{"compound": "BiRuO4", "space_group": "C2/c, no. 15", "system": "gap: HSE06, wavelength: 238, period: 96, width: 29, height: 144", "method": "Meep, on r²SCAN with the gap of HSE06", "wire-grid extinction ratio at 238 nm [dB]": 19.1, "wire-grid transmittance at 238 nm [%]": 52}